First-principles data

r2SCAN+D3(BJ) gives As2 O5 Zr1 in Cmc2_1, orthorhombic (remark: doubtful: it includes the strain energy of another functional's geometry) a formation energy of -2.11 eV per atom. vdW-DF predicts that Mg2 Sc1 Zn6 in P6/mmm, hexagonal has a formation energy of -0.26 eV per atom. LDA predicts that MgTiRhTl in F-43m has a formation energy of -0.25 eV per atom. PET-OMat-S+D3(BJ) (machine-learned potential) predicts that Li1 Pb1 Pt1 Y1 in F-43m, cubic has a formation energy of -0.78 eV per atom.